First-principles data

TiSi2C3 (P3m1, #156); DFT (LDA); direction-averaged hole mass mh (harmonic mean) 0.738 m_e
GaAlS3 (Cmc21, #36); DFT (r2SCAN); direction-averaged hole mass mh (harmonic mean) 1.357 m_e
Cu3AgZn2Si2S8 (P1, #1); DFT (r2SCAN); direction-averaged hole mass mh (harmonic mean) 0.828 m_e; E_mix (ref. Cu2ZnSiS4 and Ag2ZnSiS4, both Pmn21) 9.813 meV per atom
KSnF3 (R-3, #148); mBEEF; direction-averaged hole mass mh (harmonic mean) 2.829 m_e
Al4PAsSb2 (Amm2, #38); DFT (PBEsol); direction-averaged hole mass mh (harmonic mean) 0.211 m_e; Hill-averaged shear modulus GH 34.33 GPa; E_VRH 87.46 GPa; Voigt-Reuss-Hill Poisson ratio ν_VRH 0.274; empirical Vickers hardness estimate 5.184 GPa; polycrystalline P-wave velocity 5.416 km/s
Rb4Na2BiAs (C2/m, #12); DFT (r2SCAN) (remark: doubtful); direction-averaged hole mass mh (harmonic mean) 0.820 m_e
KCdSbCl6 (P312, #149); DFT (r2SCAN) (remark: doubtful); direction-averaged hole mass mh (harmonic mean) 5.552 m_e
ordered Cd0.6Zn0.4Te (I-4m2, #119); rev-vdW-DF2; direction-averaged hole mass mh (harmonic mean) 0.146 m_e
CuCd2InS4 (I-42m, #121); DFT (PBEsol) (remark: doubtful: the gap is so narrow that the bands may be inverted); direction-averaged hole mass mh (harmonic mean) 0.196 m_e
Mg8SiGe3O16 (Pm, #6); DFT (r2SCAN); direction-averaged hole mass mh (harmonic mean) 2.213 m_e; E_mix (ref. Mg2SiO4 and Mg2GeO4, both Pnma) 2.659 meV per atom
ordered AlP0.8Sb0.2 (I-4, #82); BLYP+D3; direction-averaged hole mass mh (harmonic mean) 0.344 m_e
Li12As2BiP (Imm2, #44); DFT (LDA) (remark: doubtful: the gap is so narrow that the bands may be inverted); direction-averaged hole mass mh (harmonic mean) 0.403 m_e
Li3PS3O (Cm, #8); hybrid DFT (HSE06); direction-averaged hole mass mh (harmonic mean) 1.203 m_e
Sn2ZnO3 (Pmn21), sheet, 1 layer; DFT (LDA) (remark: doubtful); direction-averaged hole mass mh (harmonic mean) 2.042 m_e
BiSb3Ge2O10 (P1, #1); DFT (PBEsol); direction-averaged hole mass mh (harmonic mean) 2.132 m_e; E_mix (ref. Bi2GeO5 and Sb2GeO5, both Cmc21) -0.989 meV per atom
MgLaCuP2 (P3m1, #156); vdW-DF2; direction-averaged hole mass mh (harmonic mean) 0.449 m_e